- α-cristobalite SiO₂(101) surface with 4.9 single silanol groups per nm², band of the bend of CH bonded to two C and Ru (mixed with the wag of CH2 bonded to two C; the 3rd highest in wavenumber of 8 such; one mode per cell) at the reacting site after the step Ru(chd)(CO)3 → Ru(chd)(CO)2* + CO (chd = 1,3-cyclohexadiene), lateral cell size 1.6 nm²: PBEsol (remark: such values missed their lab check in r2SCAN+rVV10; the product may have lower forms) harmonic vibrational frequency 1114 1/cm
- an O vacancy holding one H in amorphous In-Ta oxide (In:Ta = 5:1), mean over sites, Fermi level at the conduction band minimum, against ½O2 and ½H2: r2SCAN (remark: a learned potential made the glass; not checked against measurements; single trapped electrons weren't searched, and may be lower in hybrids) E_f (q = +1) 3.28 eV